At the r2SCAN+rVV10 level, tricarbonyl(trimethylenemethane)ruthenium adsorbed on a full inhibitor layer of (dimethylamino)trimethylsilane (bound by SiMe3(NMe2) → SiC5H14N* + ½ H2; 1.9 per nm²) on clean (0001) surface of ruthenium (1.57 nm² surface unit cell) (remark: not checked against measurements; it binds more strongly between the inhibitors) shows a molecular adsorption energy, E(surface + molecule) − E(surface) − E(molecule) of -0.45 eV.
At the rev-vdW-DF2//r2SCAN+rVV10 level, bis(cyclopentadienyl)dihydridomolybdenum adsorbed on a full inhibitor layer of acetic acid (bound by AcOH + OH* → C2H3O2* + H2O; 3.4 per nm²) on amorphous SiO2 with 4.1 OH per nm² (1.45 nm² cell) (remark: not checked against measurements; one patch of a glass that a learned potential made; the slab has a lower form) shows a molecular adsorption energy, E(surface + molecule) − E(surface) − E(molecule) of -0.67 eV.
At the rev-vdW-DF2//r2SCAN+rVV10 level, tetrakis(dimethylamido)hafnium adsorbed on a full inhibitor layer of p-toluidine (bound by toluidine + OH* → C7H8N* + H2O; 4.2 per nm²) on a-HfO2 with an OH site density of 6.7 sites/nm² (1.19 nm² surface unit cell) (remark: not checked against measurements; one patch of a glass that a learned potential made) shows a molecular adsorption energy, E(surface + molecule) − E(surface) − E(molecule) of -0.59 eV.
According to r2SCAN+rVV10, tetrakis(dimethylamido)hafnium adsorbed on a full inhibitor layer of pinacolborane (bound by HBpin + H* → BC6H12O2* + H2; 1.7 per nm²), less one molecule per cell, on amorphous Si3N4 with 4.3 NH2 and 4.3 NH per nm² (1.16 nm² cell) (remark: not checked against measurements; crowded by its periodic images; one patch of a glass that a learned potential made; the slab has a lower form) has a molecular adsorption energy, E(surface + molecule) − E(surface) − E(molecule) of -1.30 eV.
According to rev-vdW-DF2//r2SCAN+rVV10, hydridodimethylaluminium adsorbed on a full inhibitor layer of butanethiol (bound by BuSH → C4H9S* + ½ H2; 5.6 per nm²), less one molecule per cell, on clean TiN(100) surface (1.78 nm² surface unit cell) (remark: not checked against measurements; the reference layer relaxed to a lower form) has a molecular adsorption energy, E(surface + molecule) − E(surface) − E(molecule) of -0.90 eV.
At the RPBE//r2SCAN+rVV10 level, Co(CO)3(NO) adsorbed on bare Co(0001) (0.84 nm² cell) (remark: not checked against measurements) shows a molecular adsorption energy, E(surface + molecule) − E(surface) − E(molecule) of -0.61 eV.
At the rev-vdW-DF2//r2SCAN+rVV10 level, HfCl4 adsorbed on a full inhibitor layer of p-toluidine (bound by toluidine → C7H8N* + ½ H2; 4.0 per nm²) on clean (111) surface of copper (1.48 nm² surface unit cell) (remark: not checked against measurements) shows a molecular adsorption energy, E(surface + molecule) − E(surface) − E(molecule) of -0.31 eV.
At the rev-vdW-DF2//r2SCAN+rVV10 level, tetrakis(dimethylamido)hafnium adsorbed on a full inhibitor layer of bis(dimethylamino)dimethylsilane (bound by SiMe2(NMe2)2 + H* → SiC4H12N* + C2H7N; 2.8 per nm²) on w-CoO(0001) with a bridging OH density of 5.7 × 10¹⁴ cm⁻² (Co native oxide model) (1.40 nm² surface unit cell) (remark: not checked against measurements; this method nearly closes the oxide's gap) shows a molecular adsorption energy, E(surface + molecule) − E(surface) − E(molecule) of -0.57 eV.
According to ωB97M-V//r2SCAN+rVV10, bis(ethylcyclopentadienyl)ruthenium adsorbed on hydroxylated hexagonal La2O3(0001), with 10.0 OH per nm² (1.20 nm² cell) (remark: not checked against measurements; the slab has a lower form; the surface has many forms, and lower ones may exist) has a molecular adsorption energy, E(surface + molecule) − E(surface) − E(molecule) of -1.03 eV.
At the optB88-vdW//r2SCAN+rVV10 level, (tert-butylimido)tris(dimethylamido)tantalum adsorbed on a full inhibitor layer of aniline (bound by aniline → C6H6N* + ½ H2; 2.6 per nm²), less one molecule per cell, on clean (110) surface of molybdenum (1.54 nm² surface unit cell) (remark: not checked against measurements; its electronic state is in doubt) shows a molecular adsorption energy, E(surface + molecule) − E(surface) − E(molecule) of -1.24 eV.
At the rev-vdW-DF2//r2SCAN+rVV10 level, bis(ethylcyclopentadienyl)ruthenium adsorbed on a full inhibitor layer of butylphosphonic acid (bound by BuPO3H2 + OH* → PC4H10O3* + H2O; 3.4 per nm²), less one molecule per cell, on a-MoO3 with 4.1 OH/nm² (Mo native oxide model) (1.46 nm² surface unit cell) (remark: not checked against measurements; may be too low, as electrons probably enter the slab's coarsely sampled conduction band; one patch of a glass that a learned potential made; the reference layer relaxed to a lower form) shows a molecular adsorption energy, E(surface + molecule) − E(surface) − E(molecule) of -0.98 eV.
According to rev-vdW-DF2//r2SCAN+rVV10, tricarbonyl(trimethylenemethane)ruthenium adsorbed on a full inhibitor layer of aniline (bound by aniline → C6H6N* + ½ H2; 3.4 per nm²), less one molecule per cell, on bare WC(0001), W-terminated (0.88 nm² surface unit cell) (remark: not checked against measurements; the layer has a lower form) has a molecular adsorption energy, E(surface + molecule) − E(surface) − E(molecule) of -1.60 eV.